Simulation summary

At the PBE+D3(BJ) level, PtVTe4 (P2/m, no. 10) (+2% biaxial strain in the (001) plane) shows an electronic density of states near the Fermi level (within about 0.2 eV) of 0.648 states/eV per atom, a spin polarization around the Fermi energy of 50.35 %, a largest local spin magnetic moment μ_spin of 1.590 μB, a strain energy per atom of 3.675 meV/atom and an average in-plane stress (σxx + σyy)/2 (tensile > 0) of 1.054 GPa.
At the PBE+D3(BJ) level, NaS2 (P63/mmc) shows an electronic density of states near the Fermi level (within about 0.2 eV) of 0.801 states/eV per atom and a ΔE (vs. I-42d phase) of 814.0 meV/atom.
According to DFT-PBEsol, SnSeTe (P6_3mc, no. 186) (on the lattice of MoSeTe) (remark: doubtful) has an electronic density of states near the Fermi level (within about 0.2 eV) of 0.597 states/eV per atom.
At the DFT-PBE level, AgNb (R-3m, no. 166) shows an electronic density of states near the Fermi level (within about 0.2 eV) of 0.919 states/eV per atom, an average electron speed at the Fermi level of 5.382 10⁵ m/s and a ΔE (vs. Cmmm phase) of 35.09 meV/atom.
At the DFT (LDA) level, NiCoCaAs2 (I-4m2, no. 119) (-1% biaxial strain in the (110) plane) shows an electronic density of states near the Fermi level (within about 0.2 eV) of 0.865 states/eV per atom, a spin polarization around the Fermi energy of -18.66 % and a largest local spin magnetic moment μ_spin of 0.328 μB.
At the WC level, TaWSe4 (Cmmm) shows an electronic density of states near the Fermi level (within about 0.2 eV) of 0.661 states/eV per atom.
At the DFT-PBE level, CdTe (P63/mmc) shows an electronic density of states near the Fermi level (within about 0.2 eV) of 0.218 states/eV per atom and an average electron speed at the Fermi level of 4.461 10⁵ m/s.
According to DFT (LDA), VSnS2Se2 (P-6m2, no. 187) has an electronic density of states near the Fermi level (within about 0.2 eV) of 0.401 states/eV per atom, a spin polarization around the Fermi energy of -47.35 % and a largest local spin magnetic moment μ_spin of 0.716 μB.
At the DFT (LDA) level, rutile-type RhO2 shows an electronic density of states near the Fermi level (within about 0.2 eV) of 0.590 states/eV per atom.
According to DFT-PBE, Fe2CoNiB4 (Pm) has an electronic density of states near the Fermi level (within about 0.2 eV) of 0.488 states/eV per atom, a spin polarization around the Fermi energy of -55.66 % and a largest local spin magnetic moment μ_spin of 0.850 μB.
At the DFT-PBE level, VTiCN (R3m) (+2.4% uniaxial strain along [0001]) shows an electronic density of states near the Fermi level (within about 0.2 eV) of 0.428 states/eV per atom and an average electron speed at the Fermi level of 4.086 10⁵ m/s.
According to r2SCAN+rVV10, C15 LaNi2 (Fd-3m) has an electronic density of states near the Fermi level (within about 0.2 eV) of 0.536 states/eV per atom.
According to MS2, TaTiSi2 (Immm, no. 71) (+3% biaxial strain in the (010) plane) has an electronic density of states near the Fermi level (within about 0.2 eV) of 0.534 states/eV per atom and an average electron speed at the Fermi level of 5.419 10⁵ m/s.
At the WC level, Nb2CN (R-3m) (-0.8% uniaxial strain along [0001]) shows an electronic density of states near the Fermi level (within about 0.2 eV) of 0.312 states/eV per atom and an average electron speed at the Fermi level of 7.212 10⁵ m/s.
According to LAK, MoNbTiSi6 (P2, no. 3) (+2.25% biaxial strain in the (001) plane) has an electronic density of states near the Fermi level (within about 0.2 eV) of 0.290 states/eV per atom.
According to LAK, CaInGe (P-62m) (remark: doubtful) has an electronic density of states near the Fermi level (within about 0.2 eV) of 0.294 states/eV per atom.
At the DFT-PBEsol level, TaHf2NbSi4 (Pmmm) shows an electronic density of states near the Fermi level (within about 0.2 eV) of 0.501 states/eV per atom.
At the r2SCAN+rVV10+SOC level, Cu3Co3NbTa (P-6m2, no. 187) shows an electronic density of states near the Fermi level (within about 0.2 eV) of 0.775 states/eV per atom.
According to DFT (LDA), AlSb (Cmcm) has an electronic density of states near the Fermi level (within about 0.2 eV) of 0.325 states/eV per atom.
At the WC level, BiInCuNi2 (P3m1, no. 156) shows an electronic density of states near the Fermi level (within about 0.2 eV) of 0.361 states/eV per atom.
According to LDA (VWN), HfCo2Si2 (I4/mmm, no. 139) (+2.4% biaxial strain in the (001) plane, other dimensions held) has an electronic density of states near the Fermi level (within about 0.2 eV) of 0.613 states/eV per atom.
According to DFT-PBEsol, Nb2TaCN2 (P3m1, no. 156) (+1% biaxial strain in the (0001) plane) has an electronic density of states near the Fermi level (within about 0.2 eV) of 0.407 states/eV per atom, a strain energy per atom of 4.772 meV/atom and an average in-plane stress (σxx + σyy)/2 (tensile > 0) of 7.162 GPa.
According to DFT-r2SCAN, AlMo4Mg (C2/m, no. 12) (-2.4% biaxial strain in the (001) plane) has an electronic density of states near the Fermi level (within about 0.2 eV) of 0.698 states/eV per atom, a strain energy per atom of 14.72 meV/atom and an average in-plane stress (σxx + σyy)/2 (tensile > 0) of -6.144 GPa.
According to DFT-PBE, ZnHgFeCr (P4mm, no. 99) (at 8 GPa) (remark: not the ground state) has an electronic density of states near the Fermi level (within about 0.2 eV) of 0.783 states/eV per atom, an average electron speed at the Fermi level of 2.188 10⁵ m/s, a spin polarization around the Fermi energy of -44.41 % and a largest local spin magnetic moment μ_spin of 2.716 μB.
At the SCAN level, CoRuB2 (P2_1/m, no. 11) shows an electronic density of states near the Fermi level (within about 0.2 eV) of 0.460 states/eV per atom.
According to optB88-vdW, NbS2 (P-3m1, no. 164) (+3% biaxial strain in the (0001) plane, other dimensions held) has an electronic density of states near the Fermi level (within about 0.2 eV) of 0.744 states/eV per atom, an average electron speed at the Fermi level of 3.767 10⁵ m/s, a strain energy per atom of 20.77 meV/atom and an average in-plane stress (σxx + σyy)/2 (tensile > 0) of 5.115 GPa.
At the SCAN level, CuMgPBr (P4/mmm, no. 123) shows an electronic density of states near the Fermi level (within about 0.2 eV) of 0.615 states/eV per atom and an average electron speed at the Fermi level of 4.183 10⁵ m/s.
According to DFT (LDA), HfWS2Te2 (P-6m2, no. 187) has an electronic density of states near the Fermi level (within about 0.2 eV) of 0.458 states/eV per atom.
According to vdW-DF-cx, Ti3GeO4 (Imm2, no. 44) has an electronic density of states near the Fermi level (within about 0.2 eV) of 0.448 states/eV per atom.
According to DFT-PBEsol, CuCdAuLa (F-43m, no. 216) (at 8 GPa) has an electronic density of states near the Fermi level (within about 0.2 eV) of 0.831 states/eV per atom and an average electron speed at the Fermi level of 4.729 10⁵ m/s.
According to DFT-PBEsol, PdPtGe2 (Pmn21) (on the lattice of PdNiGe2) has an electronic density of states near the Fermi level (within about 0.2 eV) of 0.257 states/eV per atom.
According to DFT-r2SCAN, WNbCN (P3m1, no. 156) has an electronic density of states near the Fermi level (within about 0.2 eV) of 0.104 states/eV per atom.